Relaxed structures from a DFT study of an adatom of Pt on free-standing monolayer GaSe

They can include metastable forms and reference structures, such as a clean host or a free molecule. Learned potentials proposed many of the starting structures, and made any amorphous part.

A slab (Ga72PtSe72), relaxed in HSE06:
145
Lattice="22.6561 0 0 -11.328 19.6207 0 0 0 21" pbc="T T F"
Se 7.546 2.181 7.943
Se 11.328 2.182 7.931
Se 5.662 5.449 7.946
Se 13.22 5.448 7.933
Se 9.44 5.452 7.929
Se 3.774 8.715 7.943
Se 7.553 8.72 7.93
Se 11.332 8.723 7.932
Se 15.112 8.722 7.936
Se 1.879 11.98 7.935
Se 5.666 11.99 7.933
Se 9.44 11.996 7.935
Se 13.221 11.997 7.937
Se 3.762 15.244 7.939
Se -0.014 15.252 7.937
Se -1.902 18.528 7.935
Se 1.866 18.527 7.938
Se 5.596 18.492 7.86
Se 3.764 2.183 7.986
Se 15.117 2.182 7.98
Se -1.884 5.412 8.049
Se 1.885 5.438 7.986
Se 17.005 5.437 8.006
Se -3.772 8.7 7.975
Se -0.005 8.706 7.96
Se -5.667 11.989 7.956
Se -1.895 11.979 7.952
Se -7.568 15.274 7.977
Se -3.79 15.26 7.952
Se 7.561 15.272 7.983
Se 11.322 15.279 8.009
Se -5.679 18.533 7.96
Se -0.02 2.168 8.107
Se 18.904 2.18 8.052
Se -9.471 18.553 8.052
Se 9.453 18.551 8.056
Ga 7.454 19.565 9.035
Ga 3.786 0.009 9.15
Ga 7.546 0.002 9.098
Ga 11.307 0.004 9.086
Ga 5.668 3.276 9.111
Ga 9.438 3.274 9.086
Ga 13.205 3.276 9.099
Ga 0.013 6.544 9.149
Ga 3.783 6.541 9.111
Ga 7.555 6.542 9.087
Ga 11.329 6.541 9.083
Ga 15.093 6.55 9.102
Ga -1.887 9.803 9.118
Ga 1.886 9.804 9.098
Ga 5.666 9.808 9.087
Ga 9.441 9.811 9.084
Ga 13.221 9.813 9.086
Ga 16.992 9.806 9.109
Ga -3.779 13.078 9.105
Ga -0.005 13.072 9.094
Ga 3.77 13.061 9.088
Ga 7.552 13.069 9.102
Ga 11.33 13.066 9.104
Ga 15.101 13.082 9.11
Ga -1.898 16.35 9.094
Ga 1.872 16.341 9.086
Ga 5.64 16.347 9.087
Ga -5.67 16.355 9.118
Ga 3.759 19.602 9.086
Ga 1.9 3.277 9.17
Ga 16.994 3.262 9.162
Ga -3.769 6.538 9.167
Ga -9.438 16.358 9.169
Ga 9.434 16.357 9.167
Ga 0 0.003 9.287
Ga -1.885 3.268 9.284
Ga 11.304 0.006 11.541
Ga 9.443 3.276 11.542
Ga 7.561 6.546 11.543
Ga 11.327 6.542 11.539
Ga 5.671 9.811 11.543
Ga 9.44 9.809 11.54
Ga 13.22 9.812 11.543
Ga 3.769 13.057 11.542
Ga 1.868 16.339 11.541
Ga 7.258 19.456 11.481
Ga 3.719 19.607 11.55
Ga 3.829 0.007 11.602
Ga 7.566 0.002 11.554
Ga 1.953 3.307 11.623
Ga 5.69 3.282 11.567
Ga 13.199 3.276 11.554
Ga 16.981 3.296 11.616
Ga -3.764 6.549 11.622
Ga 0.031 6.582 11.601
Ga 3.799 6.557 11.567
Ga 15.078 6.573 11.553
Ga -5.664 9.813 11.566
Ga -1.883 9.815 11.575
Ga 1.896 9.821 11.555
Ga 11.344 13.04 11.555
Ga -7.549 13.078 11.567
Ga -3.775 13.081 11.56
Ga -0.002 13.077 11.551
Ga 7.549 13.064 11.556
Ga 5.623 16.311 11.551
Ga 9.458 16.329 11.622
Ga -9.426 16.356 11.624
Ga -5.657 16.352 11.575
Ga -1.892 16.35 11.55
Ga -1.873 3.291 11.749
Ga 0.027 0.002 11.752
Pt 20.296 0.809 12.715
Se 7.574 2.183 12.708
Se 11.318 2.18 12.702
Se 15.067 2.164 12.709
Se 5.688 5.464 12.714
Se 9.444 5.454 12.696
Se 13.204 5.456 12.705
Se 16.94 5.504 12.724
Se -3.777 8.745 12.737
Se 3.789 8.738 12.709
Se 7.558 8.722 12.696
Se 11.329 8.72 12.69
Se 15.093 8.738 12.715
Se 0.022 8.764 12.736
Se -5.66 11.992 12.715
Se -1.886 11.999 12.715
Se 1.887 11.995 12.708
Se 5.659 11.982 12.704
Se 9.439 11.977 12.707
Se 13.227 11.97 12.716
Se -7.53 15.246 12.739
Se 3.746 15.231 12.697
Se 7.519 15.238 12.711
Se 11.35 15.186 12.726
Se -3.767 15.258 12.715
Se -0.008 15.256 12.703
Se -5.614 18.528 12.736
Se -1.884 18.528 12.707
Se 1.846 18.52 12.696
Se 3.835 2.193 12.754
Se -1.834 5.542 12.786
Se 1.928 5.494 12.754
Se -9.331 18.533 12.787
Se 5.524 18.452 12.796
Se 0.128 2.255 12.913
Se 18.783 2.643 13.127
Se 9.804 18.208 13.14

A slab (Ga72PtSe72, charge +2), relaxed in HSE06:
145
Lattice="22.6561 0 0 -11.328 19.6207 0 0 0 21" pbc="T T F"
Se -7.511 15.237 7.731
Se 11.349 15.268 7.741
Se -9.436 18.51 7.741
Se -0.002 2.194 7.777
Se 3.776 2.202 7.773
Se 7.555 2.184 7.779
Se 11.324 2.183 7.782
Se 15.094 2.186 7.785
Se 18.873 2.171 7.836
Se -1.886 5.443 7.798
Se 1.889 5.455 7.791
Se 5.666 5.454 7.783
Se 9.438 5.451 7.78
Se 13.212 5.452 7.782
Se 16.99 5.451 7.79
Se -3.765 8.707 7.783
Se 0.006 8.716 7.787
Se 3.778 8.72 7.786
Se 7.549 8.717 7.783
Se 11.326 8.716 7.779
Se 15.108 8.715 7.775
Se -5.639 11.97 7.763
Se -1.872 11.982 7.781
Se 1.895 11.988 7.788
Se 5.661 11.988 7.791
Se 9.42 11.98 7.773
Se 13.234 11.974 7.76
Se -3.746 15.249 7.763
Se 0.017 15.258 7.784
Se 3.783 15.263 7.798
Se 7.539 15.256 7.777
Se -5.64 18.524 7.76
Se -1.882 18.53 7.775
Se 1.885 18.532 7.789
Se 5.667 18.542 7.835
Se 9.434 18.535 7.841
Ga 3.785 0 8.825
Ga 11.333 13.073 8.824
Ga 0.029 0.017 8.87
Ga 7.574 0.008 8.926
Ga 11.324 0.008 8.939
Ga 15.073 0.02 8.949
Ga 1.89 3.289 8.935
Ga 5.682 3.283 8.932
Ga 9.445 3.277 8.938
Ga 13.203 3.278 8.942
Ga 16.96 3.286 8.949
Ga 0.001 6.547 8.949
Ga 3.783 6.547 8.943
Ga 7.557 6.538 8.94
Ga 11.324 6.533 8.938
Ga 15.095 6.54 8.939
Ga 18.877 6.538 8.948
Ga -5.653 9.793 8.931
Ga -1.881 9.805 8.942
Ga 1.89 9.809 8.945
Ga 5.662 9.802 8.943
Ga 9.438 9.789 8.931
Ga 13.22 9.788 8.925
Ga -7.517 13.056 8.901
Ga -3.756 13.069 8.927
Ga 0.008 13.077 8.942
Ga 3.77 13.077 8.949
Ga 7.537 13.071 8.935
Ga -9.382 16.318 8.865
Ga -5.626 16.333 8.901
Ga -1.867 16.35 8.931
Ga 9.44 16.318 8.869
Ga 1.888 16.355 8.948
Ga 18.866 0.008 8.984
Ga -1.891 3.281 8.953
Ga 5.652 16.349 8.953
Ga 0.192 0.12 11.323
Ga 3.935 0.103 11.279
Ga 11.318 12.891 11.279
Ga 9.433 16.126 11.322
Ga -9.267 16.25 11.313
Ga 7.578 0.016 11.387
Ga 11.305 0.011 11.399
Ga 15.021 0.035 11.405
Ga 18.742 0.077 11.439
Ga -1.892 3.289 11.408
Ga 1.901 3.307 11.396
Ga 5.696 3.293 11.393
Ga 9.443 3.28 11.397
Ga 13.19 3.286 11.401
Ga 16.921 3.323 11.406
Ga 3.785 6.55 11.4
Ga 7.559 6.537 11.4
Ga 11.321 6.533 11.397
Ga 18.876 6.54 11.406
Ga 0.001 6.55 11.406
Ga 15.083 6.553 11.399
Ga -5.65 9.791 11.388
Ga -1.882 9.807 11.4
Ga 1.889 9.81 11.403
Ga 5.66 9.799 11.4
Ga 9.436 9.771 11.393
Ga 13.216 9.779 11.387
Ga -7.504 13.04 11.356
Ga -3.758 13.07 11.386
Ga 0.006 13.077 11.4
Ga 3.768 13.075 11.406
Ga 7.527 13.053 11.396
Ga -5.604 16.33 11.357
Ga -1.864 16.349 11.388
Ga 5.644 16.346 11.407
Ga 1.885 16.354 11.406
Se 3.772 2.166 12.546
Se -5.649 11.97 12.542
Se 9.451 12.002 12.545
Se 13.211 12.018 12.525
Se -7.458 15.206 12.538
Se -3.751 15.258 12.542
Se -5.69 18.521 12.526
Se 0.018 2.181 12.583
Se 7.551 2.18 12.556
Se 11.313 2.185 12.561
Se 15.07 2.2 12.576
Se 18.837 2.257 12.574
Se -1.883 5.449 12.568
Se 1.896 5.456 12.563
Se 5.665 5.451 12.563
Se 9.437 5.452 12.562
Se 13.204 5.461 12.561
Se 16.972 5.481 12.571
Se -3.77 8.714 12.559
Se 0.004 8.72 12.563
Se 3.779 8.719 12.564
Se 7.552 8.72 12.563
Se 11.328 8.722 12.556
Se 15.101 8.736 12.559
Se -1.883 11.988 12.554
Se 1.89 11.987 12.564
Se 5.664 11.982 12.563
Se 7.561 15.248 12.583
Se 0.008 15.258 12.559
Se 3.78 15.257 12.568
Se 11.473 15.334 12.629
Se -9.429 18.368 12.63
Se -1.904 18.526 12.559
Se 1.85 18.533 12.571
Se 5.572 18.53 12.573
Pt 10.771 17.763 12.743
Se 8.881 18.852 13.269

A slab (Ga72PtSe72, charge +2), relaxed in HSE06:
145
Lattice="22.6561 0 0 -11.328 19.6207 0 0 0 21" pbc="T T F"
Se -7.51 15.236 7.724
Se 11.347 15.267 7.742
Se -9.437 18.51 7.742
Se -0.003 2.193 7.775
Se 3.775 2.201 7.772
Se 7.555 2.184 7.779
Se 11.324 2.183 7.783
Se 15.092 2.186 7.784
Se 18.87 2.171 7.835
Se -1.888 5.443 7.794
Se 1.888 5.454 7.789
Se 5.665 5.454 7.784
Se 9.437 5.451 7.782
Se 13.211 5.451 7.783
Se 16.988 5.452 7.788
Se -3.766 8.706 7.782
Se 0.005 8.715 7.787
Se 3.777 8.718 7.786
Se 7.549 8.716 7.784
Se 11.325 8.715 7.779
Se 15.106 8.715 7.774
Se -5.64 11.969 7.761
Se -1.873 11.981 7.779
Se 1.895 11.987 7.787
Se 5.66 11.987 7.789
Se 9.42 11.978 7.77
Se 13.233 11.974 7.76
Se -3.746 15.249 7.761
Se 0.017 15.258 7.782
Se 3.782 15.263 7.795
Se 7.539 15.254 7.776
Se -5.641 18.523 7.758
Se -1.882 18.53 7.775
Se 1.885 18.532 7.789
Se 5.667 18.543 7.836
Se 9.43 18.535 7.828
Ga 3.784 -0.001 8.824
Ga 11.331 13.072 8.825
Ga 0.021 0.015 8.865
Ga 7.573 0.007 8.925
Ga 11.323 0.008 8.94
Ga 15.073 0.021 8.949
Ga -1.893 3.281 8.95
Ga 1.889 3.288 8.934
Ga 5.681 3.282 8.931
Ga 9.444 3.276 8.939
Ga 13.202 3.277 8.943
Ga 16.957 3.287 8.948
Ga -0.001 6.546 8.947
Ga 3.781 6.545 8.943
Ga 7.556 6.537 8.942
Ga 11.324 6.533 8.939
Ga 15.094 6.54 8.939
Ga 18.876 6.537 8.947
Ga -5.654 9.792 8.929
Ga -1.882 9.804 8.94
Ga 1.89 9.808 8.944
Ga 5.661 9.802 8.943
Ga 9.438 9.788 8.931
Ga 13.219 9.788 8.925
Ga -7.518 13.057 8.898
Ga -3.757 13.069 8.925
Ga 0.007 13.077 8.94
Ga 3.77 13.077 8.947
Ga 7.537 13.068 8.934
Ga -9.38 16.315 8.862
Ga -5.627 16.332 8.897
Ga -1.867 16.35 8.929
Ga 9.438 16.322 8.865
Ga 1.889 16.354 8.947
Ga 18.867 0.007 8.982
Ga 5.652 16.348 8.95
Ga 0.18 0.113 11.317
Ga 3.937 0.102 11.279
Ga 11.316 12.892 11.279
Ga 9.433 16.132 11.317
Ga -9.263 16.247 11.308
Ga 7.578 0.015 11.386
Ga 11.306 0.011 11.399
Ga 15.022 0.035 11.405
Ga 18.749 0.078 11.439
Ga -1.895 3.29 11.404
Ga 1.899 3.303 11.394
Ga 5.695 3.292 11.392
Ga 9.441 3.279 11.398
Ga 13.189 3.285 11.402
Ga 16.918 3.325 11.404
Ga -0.001 6.549 11.404
Ga 3.782 6.547 11.4
Ga 7.557 6.536 11.401
Ga 11.32 6.533 11.398
Ga 18.875 6.539 11.404
Ga 15.083 6.554 11.398
Ga -5.651 9.79 11.386
Ga -1.883 9.806 11.398
Ga 1.889 9.809 11.402
Ga 5.66 9.8 11.4
Ga 9.436 9.771 11.392
Ga 13.214 9.781 11.386
Ga -7.504 13.04 11.354
Ga -3.758 13.07 11.384
Ga 0.005 13.077 11.398
Ga 3.768 13.075 11.404
Ga 7.528 13.051 11.394
Ga -5.605 16.328 11.354
Ga -1.864 16.348 11.386
Ga 5.645 16.345 11.404
Ga 1.887 16.354 11.405
Se 3.771 2.164 12.545
Se -5.65 11.969 12.539
Se 9.45 12 12.546
Se 13.211 12.019 12.523
Se -7.457 15.206 12.538
Se -3.751 15.258 12.539
Se -5.69 18.519 12.524
Se 0.013 2.174 12.576
Se 7.549 2.178 12.556
Se 11.312 2.184 12.561
Se 15.07 2.199 12.577
Se 18.834 2.258 12.569
Se -1.884 5.448 12.566
Se 5.663 5.449 12.563
Se 1.893 5.452 12.563
Se 9.436 5.452 12.562
Se 13.204 5.46 12.561
Se 16.971 5.481 12.571
Se -3.771 8.714 12.556
Se 0.003 8.719 12.561
Se 3.778 8.718 12.562
Se 7.551 8.721 12.563
Se 11.327 8.723 12.556
Se 15.099 8.737 12.557
Se -1.884 11.987 12.552
Se 1.89 11.987 12.561
Se 5.664 11.983 12.563
Se 7.563 15.248 12.576
Se 0.008 15.258 12.557
Se 3.781 15.257 12.567
Se 11.472 15.333 12.619
Se -9.435 18.368 12.617
Se -1.904 18.525 12.558
Se 1.852 18.532 12.57
Se 5.578 18.53 12.57
Pt 10.767 17.763 12.745
Se 8.88 18.856 13.276

A slab (Ga72PtSe72, charge +1, net moment 1 μB), relaxed in HSE06:
145
Lattice="22.6561 0 0 -11.328 19.6207 0 0 0 21" pbc="T T F"
Se 0.007 2.203 7.114
Se 3.781 2.183 7.148
Se 7.554 2.181 7.143
Se 11.326 2.181 7.143
Se 15.099 2.183 7.148
Se 18.874 2.203 7.114
Se 9.44 5.45 7.143
Se -1.888 5.456 7.144
Se 1.892 5.455 7.144
Se 5.666 5.451 7.143
Se 13.214 5.451 7.143
Se 16.989 5.455 7.144
Se -3.776 8.722 7.144
Se 0 8.722 7.144
Se 3.776 8.72 7.144
Se 7.552 8.717 7.143
Se 11.329 8.717 7.143
Se 15.105 8.72 7.144
Se -5.662 11.989 7.144
Se -1.888 11.99 7.145
Se 1.887 11.989 7.144
Se 5.661 11.984 7.143
Se 9.44 11.984 7.147
Se 13.22 11.984 7.143
Se 7.535 15.243 7.114
Se 11.346 15.243 7.114
Se -7.546 15.257 7.144
Se -3.774 15.26 7.144
Se -0.002 15.26 7.144
Se 3.77 15.257 7.143
Se -9.417 18.524 7.114
Se -5.657 18.531 7.144
Se -1.888 18.531 7.145
Se 1.882 18.531 7.144
Se 5.641 18.524 7.114
Se 9.44 18.53 7.16
Ga 0.036 0.021 8.219
Ga 18.844 0.021 8.219
Ga 9.44 16.308 8.219
Ga 3.791 0.003 8.291
Ga 7.559 0.005 8.299
Ga 11.322 0.005 8.299
Ga 15.09 0.003 8.291
Ga -1.888 3.277 8.276
Ga 1.898 3.281 8.291
Ga 5.675 3.276 8.299
Ga 9.44 3.273 8.299
Ga 13.205 3.276 8.299
Ga 16.983 3.281 8.291
Ga -3.78 6.547 8.297
Ga 0.004 6.547 8.297
Ga 3.783 6.543 8.299
Ga 7.555 6.538 8.298
Ga 11.326 6.538 8.298
Ga 15.097 6.543 8.299
Ga -5.664 9.81 8.299
Ga -1.888 9.812 8.299
Ga 1.888 9.81 8.299
Ga 5.665 9.802 8.298
Ga 9.44 9.797 8.298
Ga 13.216 9.802 8.298
Ga -7.548 13.073 8.296
Ga -3.774 13.08 8.299
Ga -0.001 13.08 8.299
Ga 3.772 13.073 8.296
Ga 7.547 13.065 8.289
Ga 11.333 13.065 8.289
Ga -9.433 16.346 8.275
Ga 5.658 16.346 8.276
Ga -5.656 16.351 8.297
Ga -1.888 16.351 8.299
Ga 1.88 16.351 8.297
Ga 0.165 0.095 10.671
Ga 18.716 0.095 10.672
Ga -1.888 3.281 10.734
Ga 9.44 16.161 10.671
Ga -9.431 16.346 10.733
Ga 5.655 16.346 10.734
Ga 3.81 0.009 10.752
Ga 7.561 0.006 10.756
Ga 11.319 0.006 10.756
Ga 15.07 0.009 10.752
Ga 1.913 3.296 10.752
Ga 5.679 3.279 10.755
Ga 9.44 3.274 10.756
Ga 13.202 3.279 10.755
Ga 16.968 3.295 10.753
Ga -3.78 6.548 10.753
Ga 0.004 6.548 10.753
Ga 3.785 6.546 10.756
Ga 7.555 6.539 10.756
Ga 11.325 6.539 10.756
Ga 15.095 6.546 10.755
Ga -5.664 9.811 10.756
Ga -1.888 9.812 10.755
Ga 1.888 9.811 10.756
Ga 5.664 9.8 10.755
Ga 9.44 9.794 10.754
Ga 13.216 9.8 10.755
Ga 7.543 13.046 10.751
Ga 11.338 13.046 10.751
Ga -7.548 13.074 10.752
Ga -3.775 13.08 10.755
Ga -0.001 13.08 10.755
Ga 3.773 13.074 10.752
Ga -5.656 16.351 10.753
Ga -1.888 16.351 10.756
Ga 1.88 16.351 10.753
Se 9.44 18.53 11.566
Se 0.004 2.189 11.907
Se 3.783 2.184 11.907
Se 7.555 2.182 11.914
Se 11.325 2.182 11.914
Se 15.098 2.184 11.907
Se 18.876 2.189 11.907
Se -1.888 5.443 11.901
Se 1.892 5.458 11.913
Se 5.667 5.452 11.914
Se 9.44 5.451 11.913
Se 13.214 5.453 11.914
Se 16.989 5.458 11.913
Se -3.775 8.72 11.912
Se 0 8.72 11.912
Se 3.776 8.721 11.913
Se 7.552 8.718 11.913
Se 11.328 8.718 11.913
Se 15.105 8.721 11.913
Se -5.664 11.992 11.911
Se -1.888 11.991 11.911
Se 1.889 11.992 11.911
Se 5.66 11.984 11.912
Se 9.44 11.984 11.906
Se 13.22 11.984 11.912
Se -7.558 15.265 11.9
Se -3.777 15.261 11.912
Se 0.001 15.261 11.911
Se 3.782 15.265 11.901
Se 7.547 15.253 11.905
Se 11.334 15.253 11.905
Se -9.43 18.53 11.907
Se -5.656 18.531 11.913
Se -1.888 18.531 11.913
Se 1.88 18.531 11.913
Se 5.654 18.53 11.907
Pt 9.442 18.518 13.886

A slab (Ga72PtSe72, charge +1, net moment 1 μB), relaxed in HSE06:
145
Lattice="22.6561 0 0 -11.328 19.6207 0 0 0 21" pbc="T T F"
Se 13.229 11.981 7.745
Se -5.649 18.524 7.745
Se -0.006 2.196 7.762
Se 3.771 2.194 7.757
Se 7.55 2.184 7.751
Se 11.325 2.183 7.756
Se 15.099 2.183 7.764
Se 18.877 2.154 7.848
Se -1.891 5.44 7.784
Se 16.992 5.448 7.764
Se 1.886 5.453 7.772
Se 5.661 5.454 7.759
Se 9.435 5.453 7.752
Se 13.212 5.452 7.756
Se -3.77 8.711 7.765
Se 0.002 8.716 7.768
Se 3.775 8.721 7.764
Se 7.547 8.722 7.759
Se 11.324 8.72 7.751
Se 15.107 8.717 7.752
Se -5.652 11.982 7.754
Se -1.88 11.986 7.763
Se 1.892 11.991 7.768
Se 5.661 11.992 7.772
Se 9.426 11.989 7.757
Se -7.538 15.253 7.759
Se -3.762 15.255 7.754
Se 0.011 15.26 7.765
Se 3.783 15.268 7.784
Se 7.536 15.258 7.762
Se 11.346 15.264 7.764
Se -9.434 18.513 7.764
Se -1.883 18.53 7.752
Se 1.89 18.532 7.764
Se 5.685 18.547 7.847
Se 9.445 18.528 7.869
Ga 0.04 0.032 8.898
Ga 3.794 0.004 8.859
Ga 7.566 0.007 8.903
Ga 11.326 0.005 8.911
Ga 15.077 0.019 8.936
Ga -1.887 3.276 8.95
Ga 1.887 3.281 8.922
Ga 5.672 3.278 8.909
Ga 9.439 3.276 8.907
Ga 13.206 3.276 8.915
Ga 16.963 3.284 8.937
Ga -0.002 6.544 8.928
Ga 3.779 6.545 8.919
Ga 7.552 6.54 8.912
Ga 11.323 6.539 8.908
Ga 15.098 6.54 8.911
Ga 18.874 6.538 8.928
Ga -5.66 9.8 8.91
Ga -1.886 9.808 8.92
Ga 1.889 9.81 8.922
Ga 5.661 9.806 8.919
Ga 9.438 9.8 8.909
Ga 13.217 9.795 8.903
Ga -7.535 13.064 8.905
Ga -3.766 13.075 8.912
Ga 0.004 13.08 8.92
Ga 3.772 13.081 8.928
Ga 7.542 13.077 8.922
Ga 11.334 13.064 8.859
Ga -9.41 16.333 8.918
Ga -5.641 16.345 8.905
Ga 5.659 16.347 8.949
Ga 9.433 16.301 8.899
Ga -1.877 16.352 8.91
Ga 1.887 16.358 8.928
Ga 7.558 19.617 9.028
Ga 0.178 0.125 11.349
Ga 3.865 0.05 11.31
Ga 11.329 12.979 11.31
Ga 9.422 16.136 11.35
Ga 7.568 0.011 11.36
Ga 11.308 0.008 11.369
Ga 15.03 0.028 11.388
Ga -1.898 3.286 11.405
Ga 1.896 3.297 11.384
Ga 5.679 3.283 11.367
Ga 9.436 3.278 11.365
Ga 13.194 3.283 11.373
Ga 16.931 3.32 11.389
Ga -0.002 6.549 11.384
Ga 3.782 6.548 11.375
Ga 7.553 6.54 11.369
Ga 11.319 6.54 11.365
Ga 18.871 6.543 11.385
Ga 15.087 6.554 11.369
Ga -5.658 9.798 11.367
Ga -1.886 9.809 11.377
Ga 1.888 9.811 11.379
Ga 5.661 9.802 11.375
Ga 9.436 9.791 11.367
Ga 13.215 9.792 11.36
Ga -7.523 13.049 11.361
Ga -3.765 13.074 11.369
Ga 0.002 13.079 11.377
Ga 3.768 13.078 11.384
Ga 7.532 13.061 11.384
Ga -9.328 16.285 11.372
Ga -5.623 16.342 11.361
Ga -1.874 16.352 11.367
Ga 1.881 16.358 11.385
Ga 5.644 16.351 11.404
Ga 18.79 0.051 11.49
Se 3.779 2.177 12.523
Se 7.551 2.182 12.523
Se 11.312 2.186 12.525
Se -1.888 5.461 12.547
Se 1.894 5.461 12.539
Se 5.665 5.452 12.529
Se 9.435 5.453 12.524
Se 13.203 5.462 12.525
Se 16.967 5.486 12.546
Se -3.774 8.72 12.533
Se 0.001 8.724 12.537
Se 3.777 8.72 12.535
Se 7.551 8.719 12.529
Se 11.325 8.721 12.523
Se 15.099 8.73 12.526
Se -5.65 11.973 12.525
Se -1.885 11.989 12.531
Se 1.886 11.988 12.537
Se 5.658 11.981 12.539
Se 9.444 11.989 12.523
Se 13.219 11.985 12.512
Se -7.475 15.216 12.541
Se -3.754 15.257 12.525
Se 0.001 15.259 12.533
Se 3.767 15.255 12.548
Se -5.658 18.532 12.513
Se -1.898 18.531 12.526
Se 1.845 18.535 12.546
Se 0.01 2.202 12.585
Se 15.069 2.201 12.55
Se 18.825 2.267 12.56
Se 7.538 15.242 12.584
Se 11.455 15.18 12.624
Pt 10.852 17.716 12.58
Se -9.307 18.461 12.623
Se 5.56 18.535 12.56
Se 8.957 18.81 13.255

A slab (Ga72PtSe72), relaxed in HSE06:
145
Lattice="22.6561 0 0 -11.328 19.6207 0 0 0 21" pbc="T T F"
Se 7.552 2.177 7.937
Se 11.334 2.175 7.946
Se 5.66 5.442 7.94
Se 9.439 5.445 7.933
Se 13.218 5.443 7.947
Se 3.769 8.714 7.941
Se 7.548 8.715 7.936
Se 11.327 8.713 7.93
Se 15.107 8.708 7.941
Se -5.654 11.974 7.932
Se 5.66 11.989 7.939
Se 9.44 11.989 7.934
Se 13.215 11.984 7.93
Se -7.537 15.239 7.936
Se -3.761 15.247 7.936
Se -9.371 18.487 7.861
Se -5.641 18.522 7.94
Se -1.873 18.523 7.936
Se 3.764 2.178 7.984
Se 15.116 2.178 7.987
Se 1.876 5.431 8.012
Se 16.996 5.432 7.987
Se -3.769 8.7 7.96
Se -0.001 8.694 7.978
Se -1.879 11.972 7.951
Se 1.893 11.982 7.957
Se 0.015 15.253 7.952
Se 3.793 15.267 7.977
Se 7.558 15.272 8.008
Se 11.32 15.267 7.981
Se 1.904 18.527 7.961
Se -0.022 2.176 8.057
Se 18.902 2.163 8.109
Se -1.89 5.406 8.054
Se 5.697 18.548 8.051
Se 9.43 18.546 8.056
Ga -11.228 19.559 9.038
Ga 5.676 3.27 9.106
Ga 9.442 3.268 9.09
Ga 13.212 3.27 9.112
Ga 3.788 6.543 9.109
Ga 7.552 6.535 9.088
Ga 11.325 6.536 9.089
Ga 15.098 6.535 9.11
Ga -1.888 9.797 9.118
Ga 1.889 9.8 9.112
Ga 5.66 9.806 9.09
Ga 9.44 9.805 9.084
Ga 13.214 9.802 9.084
Ga 16.995 9.798 9.096
Ga -3.769 13.066 9.092
Ga 0.004 13.072 9.105
Ga 3.781 13.076 9.11
Ga 7.551 13.059 9.103
Ga 11.329 13.063 9.099
Ga 15.112 13.055 9.084
Ga -9.415 16.341 9.086
Ga -5.647 16.335 9.085
Ga -1.877 16.344 9.093
Ga 1.895 16.348 9.118
Ga -7.534 19.597 9.088
Ga -3.754 19.619 9.089
Ga 0.007 19.616 9.1
Ga 15.094 0.003 9.15
Ga 1.887 3.255 9.168
Ga 16.981 3.271 9.171
Ga -0.006 6.532 9.172
Ga 18.867 6.539 9.151
Ga 5.663 16.352 9.168
Ga 9.447 16.351 9.165
Ga 20.767 3.262 9.289
Ga 7.553 19.618 9.288
Ga 7.578 -0.001 11.544
Ga 9.437 3.27 11.547
Ga 7.554 6.536 11.545
Ga 11.319 6.54 11.544
Ga 5.661 9.806 11.547
Ga 9.441 9.803 11.541
Ga 13.21 9.805 11.541
Ga -3.773 13.071 11.548
Ga 15.112 13.051 11.538
Ga -9.399 16.302 11.549
Ga -5.643 16.332 11.54
Ga -1.882 16.344 11.55
Ga -11.032 19.45 11.484
Ga 15.054 0.001 11.602
Ga 1.9 3.288 11.623
Ga 5.681 3.27 11.561
Ga 13.19 3.276 11.568
Ga 16.926 3.302 11.623
Ga -0.012 6.544 11.627
Ga 3.803 6.566 11.56
Ga 15.081 6.551 11.567
Ga 18.848 6.577 11.603
Ga -1.892 9.81 11.575
Ga 1.889 9.808 11.569
Ga 16.984 9.816 11.552
Ga 7.538 13.035 11.554
Ga 0 13.075 11.56
Ga 3.775 13.073 11.567
Ga 11.333 13.058 11.554
Ga 1.882 16.346 11.575
Ga 9.424 16.324 11.62
Ga 5.652 16.352 11.623
Ga -7.493 19.601 11.552
Ga -0.012 19.616 11.556
Ga 20.753 3.285 11.754
Ga 7.53 19.616 11.752
Pt 21.24 0.803 12.716
Se 3.814 2.156 12.715
Se 7.564 2.173 12.707
Se 11.307 2.176 12.711
Se 5.677 5.449 12.711
Se 9.437 5.449 12.7
Se 1.94 5.497 12.729
Se 13.193 5.459 12.714
Se 0.002 8.741 12.741
Se 3.788 8.733 12.72
Se 7.553 8.716 12.693
Se 11.324 8.717 12.696
Se 15.092 8.733 12.707
Se -3.799 8.76 12.735
Se -5.663 11.99 12.705
Se -1.89 11.994 12.714
Se 1.885 11.988 12.716
Se 5.655 11.966 12.717
Se 9.443 11.972 12.706
Se 13.223 11.976 12.701
Se -7.521 15.224 12.695
Se -3.767 15.249 12.701
Se 3.756 15.242 12.738
Se 7.532 15.181 12.725
Se 11.362 15.231 12.709
Se -0.008 15.252 12.715
Se -5.621 18.512 12.698
Se -1.889 18.521 12.709
Se 1.841 18.521 12.736
Se 15.045 2.187 12.756
Se -1.943 5.538 12.788
Se 16.952 5.489 12.755
Se -9.299 18.443 12.795
Se 5.559 18.527 12.787
Se 18.752 2.25 12.912
Se 0.097 2.636 13.135
Se 9.08 18.201 13.139
